First-principles data

| Formula | Space group | System | Functional | Remark | Result |
|---|---|---|---|---|---|
| hydroxylated monoclinic HfO2(001), with 7.6 bridging OH per nm² | - | reaction O-H* + O-InMe2* → (O)2InMe* + CH4 (later ligand exchange; following O-H* + InMe3 → O-InMe2* + CH4; the grafted In is bonded to two O of the surface), 1.06 nm² cell | r2SCAN+rVV10 | - | calculated gap of the thin slab with its surface states (before the step) 3.88 eV; calculated gap of the thin slab with its surface states (at the transition state) 4.35 eV; calculated gap of the thin slab with its surface states (after the step, with any gaseous product gone) 4.65 eV |
| amorphous InGaZnO4 (cooled at 3 K/ps) | - | O atom (bonded to 1 In and 2 Ga; 2.70 Å from the defect) at interstitial H (charge -1; as H on metal; nearest metals In at 1.8 Å, Zn at 2.5 Å, Ga at 2.9 Å, In at 3.1 Å and Ga at 3.1 Å) | DFT (r2SCAN) | such values missed their lab check; a learned potential made the glass; usually not the lowest form at this charge; includes a lasting rearrangement of the glass | quadrupole coupling C_Q of ¹⁷O 5.01 MHz; field-gradient asymmetry η 0.44 |
| O loss from adsorbed HCOOH to give CHOH* and O* on Ir(211) after preadsorption of 1.6 C5H5 per nm² | - | cell cross-section 1.82 nm^2 | r2SCAN+rVV10//rev-vdW-DF2 | the same calculation in rev-vdW-DF2 missed its lab check on clean surfaces' barriers | activation barrier from the adsorbed reactant 0.70 eV; reverse activation barrier from the separately adsorbed products 1.39 eV |
| Hf atom dissolved interstitially in amorphous W2C | - | inserted into the largest voids, then relaxed, average over sites | DFT (r2SCAN) | this method missed its lab check; a learned potential made the glass; an estimate, as the glass settled further at some sites; the glass settled further at some sites; other atoms move most in some hops; single hops understate the barrier to diffusion | solution energy at the easiest hop's saddle (against bulk Hf) 3.38 eV |
| Ca-for-Mo substitution in a freestanding 2H-phase MoS2 monolayer | - | - | hybrid DFT (HSE06) | not checked against measurements | formation energy when neutral (from fcc Ca and bcc Mo) 3.78 eV |
| amorphous In-Zn-O with In:Zn = 1:2 | - | Zn atom (bonded to 4 O; 3.99 Å from the defect) at interstitial H (charge +1; as a hydroxyl; nearest metals In at 2.5 Å, In at 2.5 Å, In at 2.6 Å, In at 2.7 Å and In at 3.5 Å) | DFT (r2SCAN) | such values missed their lab check; a learned potential made the glass; includes a lasting rearrangement of the glass | quadrupole coupling C_Q of ⁶⁷Zn 22.3 MHz; field-gradient asymmetry η 0.80 |
| wurtzite GaN | P63mc | Sc on Ga's site next to a vacancy of Ga, charge -1, spin 1, about Cs symmetry, nucleus: Ga with 4 N at 1.88 to 1.97 Å, 3.85 Å from the atom with the most spin | PBEsol on HSE06 geometries | - | quadrupole coupling eQVzz/h of ⁶⁹Ga -22.1 MHz; net spin on the atom (in its Voronoi cell) -0.001 electrons |
| uncoated wurtzite-phase ZnO (10-10) | - | ordered monolayer of the amine C10H6F17N (R-NH2 → RNH2*, R = 1H,1H,2H,2H-perfluorodecyl), 2.39 molecules/nm², 2 per cell | rev-vdW-DF2 | - | number of gauche bonds in the tails 0 per cell; mean number of bonds to the surface 1 per molecule; mean bond length from the molecule's N to the surface's Zn 2.06 Å |
| β-Si3N4 | - | Si_{N}-O_{N}, charge -1, spin 1/2, on the N site with 3 Si at a mean 1.74 Å and the N site with 3 Si at a mean 1.74 Å, about C1 symmetry, nucleus: Si with 3 Si at 2.17 to 2.19 Å, part of the defect, 2.54 Å from the atom with the most spin | PBEsol on HSE06 geometries | the isotropic part lacks core polarization | isotropic ²⁹Si hyperfine coupling a -133 MHz; axial ²⁹Si hyperfine coupling b (A∥ = a + 2b) 4.39 MHz |
| clean (001) face of TiSi2 in the C54 structure | - | C atom (bonded to O and S, and to Si and Ti of the surface) of intact adsorbed COS, coverage = 0.64/nm2 | r2SCAN ΔSCF on r2SCAN+rVV10 geometries | its lab check passed, but had no case like this; the thin slab distorts; the surface is metastable, as it has a lower form; partly dissociated, with a bond stretched by over 18% | core-level C 1s binding energy (from the Fermi level, calibrated to one measured line) 285.05 eV |
| alpha-Al2O3 | - | H_{i}-Zr_{Al}, charge -1, spin 1/2, about C1 symmetry, nucleus: O with 4 Al at 1.85 to 1.99 Å, 3.21 Å from the atom with the most spin | hybrid DFT (HSE06) | - | net p spin on the atom (in its PAW sphere) 0.003 electrons |
| Si diffusion along the Σ11 (332)[1-10] symmetric tilt grain boundary in bcc Mo | - | - | DFT (PBEsol) | the same calculation in r2SCAN missed its lab check | activation energy including any defect formation (along [1-10]) 3.04 eV; activation energy including any defect formation (along [11-3]) 2.55 eV; activation energy in the easiest direction minus the bulk's -1.52 eV; activation energy in the easiest direction minus the bulk's, plus the segregation energy -2.03 eV |
| gaseous SnMe3Cl | - | name: chlorotrimethyltin | binary-encounter-Bethe (BEB) theory on G0W0 levels//ωB97X-D3(BJ) | not checked against measurements | total electron-impact ionization cross section at 12 eV 0.587 Å²; total electron-impact ionization cross section at 15 eV 2.59 Å²; total electron-impact ionization cross section at 20 eV 6.94 Å²; total electron-impact ionization cross section at 30 eV 12.7 Å²; total electron-impact ionization cross section at 50 eV 16.8 Å²; total electron-impact ionization cross section at 70 eV 17.3 Å² |
| monoclinic ZrO2 | - | Mg_{Zr}-C_{O}, charge state 0, S = 1, O site with 3 Zr neighbors at 2.09 Å on average, approximate C1 symmetry | PBEsol on HSE06 geometries | - | net spin on all the C atoms 1.09 electrons; net spin on all the Mg atoms 0.02 electrons; net spin on all the O atoms 0.57 electrons; net spin on all the Zr atoms 0.32 electrons |
| reaction cyclo[CH2CH2CHCHCH]* → CpH* + H* on Si-terminated ZrSi2(021) (axes c < a < b) | - | - | harmonic transition-state theory on optB88-vdW//rev-vdW-DF2 | the same calculation in rev-vdW-DF2 missed its lab check on barriers | log10 of the forward rate constant in s⁻¹ (200 °C) 2.3; log10 of the forward rate constant in s⁻¹ (300 °C) 4.2; log10 of the forward rate constant in s⁻¹ (400 °C) 5.5; log10 of the backward rate constant in s⁻¹ (300 °C, per site at unit coverages) 2.8 |
| zinc blende ZnO with Mn on 8.33% of the cation sites | - | stress-free, one quasi-random Zn44Mn4O48 cell | DFT (r2SCAN) | not checked against measurements; a structure has almost no gap, so the k-mesh may be too coarse | energy relative to the wurtzite phase 17.3 meV per formula unit |
| clean rutile SnO2 (110) surface | - | ordered monolayer of the sulfonic acid C4H10O3S (R-SO3H → RSO3* + H*, R = butyl, H* on a surface anion), 3.11 molecules/nm², 2 per cell | BEEF-vdW on rev-vdW-DF2 geometries | not checked against measurements; sensitive to the slab's thickness | reaction energy per molecule (from the uncoated surface and the gas, negative if favourable) -2.48 eV |
| α-cristobalite SiO2(101) surface with 4.9 single silanol groups per nm² | - | loss peak (mostly the O-H stretch of hydrogen-bonded OH bonded to Si) in the infrared difference spectrum (after less before, reacting groups only, field normal to the surface, 20 cm-1 line width) of the step O-Hf(C5H5)(OH)2* + H2O → O-Hf(OH)3* + CpH (earlier: HfCp(NMe2)3 binds at O-H and loses NMe2 as HNMe2, then H2O replaces the grafted group's NMe2 with OH, releasing HNMe2 (twice)), supercell cross-section 1.6 nm² | r2SCAN+rVV10 | such values missed their lab check in r2SCAN+rVV10; the product may have lower forms | harmonic wavenumber 3378 cm-1 |
| SiO2-capped Si0.75Ge0.25(110) pseudomorphically strained to silicon | - | interstitial H (charge +1; 1.4 Å into the Si0.75Ge0.25 from the interface; nearest its centre are H at 0.0 Å, Si at 1.6 Å and Si at 1.7 Å) in a stack | PBEsol on HSE06 geometries | atoms' shifts narrowly missed their lab check; one small model of the interface | initial-state Si 2p binding-energy shift caused by the defect (one atom 3.3 Å from the defect's centre) 0.38 eV; initial-state O 1s binding-energy shift caused by the defect (one atom 3.8 Å from the defect's centre) 0.30 eV; initial-state O 1s binding-energy shift caused by the defect (one atom 3.9 Å from the defect's centre) 0.29 eV; initial-state Si 2p binding-energy shift caused by the defect (mean over 2 atoms 3.9 Å from the defect's centre) 0.33 eV; initial-state Si 2p binding-energy shift caused by the defect (mean over 2 atoms 4.0 Å from the defect's centre) 0.33 eV; initial-state O 1s binding-energy shift caused by the defect (one atom 4.1 Å from the defect's centre) 0.27 eV |
| Si–Si bond rupture in aqueous medium with HF as the etching species (silicon represented by the cluster SiF3–SiH2SiH3) | - | 3 extra explicit H2O, [etchant] = 1 M, associative pathway | DLPNO-CCSD(T)/CBS//B3LYP-D4 plus ωB97M-V/SMD solvation | this method missed its lab check; B3LYP-D4 and ωB97M-V disagree, so the saddle may be misplaced | Gibbs energy barrier at 25 °C (largest rise from the reactants or any minimum reached first) 99.1 kJ/mol; log10 of the Eyring rate per bond in s⁻¹ (25 °C, 1 mol/L of etchant) -4.6 |
| AlN(0001) with 75% F coverage relative to the top-layer Al sites | - | surface Al atom (bonded to 3 N and F; 1.8 Å below the adsorbate-free surface's top heavy atom) beside intact adsorbed ZrCl4, coverage = 1.00/nm2 | r2SCAN ΔSCF on r2SCAN+rVV10 geometries | its lab check passed, but had no case like this; the slab has an unscreened polarization field; the slab's own field lowers the top's lines by roughly 0.55 eV against the substrate's; its calibration, in a metal, may not carry over; a bond of the surface opens | core-level Al 2p3/2 binding energy (from the vacuum level of the adsorbate-free surface, calibrated to one measured line) 80.87 eV |
| cubic Y2O3 | - | N_{O}-Al_{Y}, charge +3, C1 symmetry, local vibrational mode: the highest of 6 | DFT (r2SCAN) | - | share of the mode's kinetic energy (on the defect's N) 0.64; share of the mode's kinetic energy (on an O 1.48 Å from the defect's N) 0.17; share of the mode's kinetic energy (on an O 1.51 Å from the defect's N) 0.13; share of the mode's kinetic energy (on the defect's Al) 0.04; angle of the motion from a ⟨110⟩ direction (for the defect's N) 7 degrees |
| tetragonal SrTiO3 | I4/mcm, no. 140 | Cu_{Ti}, overall spin moment 0 μB when the defect charge is +1, 1 μB when it is 0 | DFT (r2SCAN) | depends on the cell's size; may include a distortion of the host itself; such energies were too low in their lab check | vertical emission energy if radiative (electron capture at charge +1) 0.69 eV; vertical photoionization energy (hole release from charge +1) 1.61 eV |
| monoclinic Ga2O3 | - | Fe_{Ga}-C_{O}, charge +1, spin 2, on the Ga site with 6 O at a mean 2.00 Å and the O site with 3 Ga at a mean 1.87 Å, about Cs symmetry, nucleus: O with 3 Ga at 1.87 to 2.09 Å and 1 Fe at 2.01 Å, 2.01 Å from the atom with the most spin | DD-PBE0 on HSE06 geometries | may be spin-contaminated | isotropic ¹⁷O hyperfine coupling a -12.1 MHz; axial ¹⁷O hyperfine coupling b (A∥ = a + 2b) -3.60 MHz; quadrupole coupling eQVzz/h of ¹⁷O -2.53 MHz; net spin on the atom (in its Voronoi cell) 0.091 electrons |